At the r2SCAN+rVV10 level, Li₂PbCl₆ in P3̄1c shows a mean atomic volume of 22.4 Å^3/atom.
At the r2SCAN+U level, BaMg₂Mo₃O₁₂ in P2₁3 shows a mean atomic volume of 16.9 Å^3/atom.
At the r2SCAN level, LaNiZn₄Ge₂ in P4/mmm shows a mean atomic volume of 17.7 Å^3/atom.
At the r2SCAN level, SrBeScF7 in P21/m shows a mean atomic volume of 16.1 Å^3/atom.
At the r2SCAN+U level, MnZrCl₆ in R3̄ shows a mean atomic volume of 30.1 Å^3/atom.
At the r2SCAN level, Sr2LaAlO5 in I4/mcm shows a mean atomic volume of 13.9 Å^3/atom.
At the r2SCAN level, PbPdF4 in P42/mmc shows a mean atomic volume of 17.9 Å^3/atom.
At the PBE level, Cs₄HgBiP in R3m shows a mean atomic volume of 53.0 Å^3/atom.
At the r2SCAN level, Sc₂Pt₃Ge₂ in Pbam shows a mean atomic volume of 16.8 Å^3/atom.
At the r2SCAN level, ThRhPtSi in Cmcm shows a mean atomic volume of 19.0 Å^3/atom.
At the r2SCAN+rVV10 level, MgBi in R3̄m shows a mean atomic volume of 28.3 Å^3/atom.
At the r2SCAN level, Lu₂Ni₁₂As₇ in P6̄ shows a mean atomic volume of 13.3 Å^3/atom.
At the r2SCAN level, PaIr₃B₂ in P6/mmm shows a mean atomic volume of 13.6 Å^3/atom.
According to PBE, Ba₇Au₅P₆ in P3m1 (spin-unpolarized) has a mean atomic volume of 29.8 Å^3/atom.
According to r2SCAN+D3, NaSb₄F₁₃ in P1 has a mean atomic volume of 15.7 Å^3/atom.
According to r2SCAN+rVV10, EuCuScTe3 in Cmcm has a mean atomic volume of 26.8 Å^3/atom.